| Crystal | Symmetry | Case | Theory | Remark | CBM effective mass [m_e] |
|---|---|---|---|---|---|
| ordered In0.5Ga0.5AlO3 | Cm | superlattice period 1 + 1 | revPBE | - | 0.28 |
| chalcopyrite magnesium germanium phosphide | - | - | DFT-PBE | - | 0.15 |
| PtKCsC2 | P2/c | superlattice period 2 + 2 | DFT-PBE | - | 0.35 |
| chalcopyrite AgGaSe2 | I-42d | - | DFT-PBEsol | doubtful: the gap is so narrow that the bands may be inverted | 0.04 |
| Li2SrTaNbO7 | P4/mmm | 2 + 2 superlattice | revPBE | - | 0.41 |
| InBN2 | P3m1 | - | vdW-DF-cx | - | 0.17 |
| ordered Cs0.5Rb0.5SnBr3 | P4/mmm | superlattice period 1 + 1 | DFT-r2SCAN | - | 0.14 |
| ordered K0.5Na0.5HO | Pm | - | PBEsol+D3(BJ) | - | 0.47 |
| ordered Sn0.5Ge0.5Se0.5S0.5 | Pm | - | r2SCAN+rVV10 | - | 0.35 |
| Hf2GeSiO8 | I-4 | - | RPBE | - | 1.24 |
| ordered Mg0.5Zn0.5S0.75Se0.25 | Cm | superlattice period 2 + 2 | DFT-r2SCAN | - | 0.22 |
| Ti2PbBaO6 | Pmm2 | superlattice period 1 + 1 | DFT-PBEsol | - | 0.73 |